1. In4AsPSb2 (No. 8), under +1.2% shear between [010] and [100]: vdW-DF3-opt2 strain-induced change in total energy 0.245 meV atom⁻¹, shear stress 0.211 GPa
2. Na4RaP2 (sodium radium phosphide) (No. 166), -3% strain applied along the [1-100] axis: r2SCAN strain-induced change in total energy 4.694 meV atom⁻¹, σ_uniaxial (tensile > 0) -1.938 GPa